rutile MgF2, molybdenum-for-magnesium substitution (Mo_{Mg}) by r2SCAN meta-GGA -> closest molybdenum–fluorine distance, charge state +2 1.94 Å, Mo displacement from the ideal lattice site, charge state +2 0.00 Å, closest molybdenum–fluorine distance, charge state +1 2.05 Å, Mo displacement from the ideal lattice site, charge state +1 0.01 Å, closest molybdenum–fluorine distance, charge state 0 2.09 Å, Mo displacement from the ideal lattice site, charge state 0 0.00 Å
α-AlF3, molybdenum interstitial (Mo_{i}) by DD-RSH-CAM -> closest molybdenum–fluorine distance, charge state +5 1.87 Å, closest molybdenum–fluorine distance, charge state +4 1.94 Å, closest molybdenum–fluorine distance, charge state +3 2.03 Å, closest molybdenum–fluorine distance, charge state +2 2.04 Å, closest molybdenum–fluorine distance, charge state +1 2.09 Å, closest molybdenum–fluorine distance, charge state 0 2.03 Å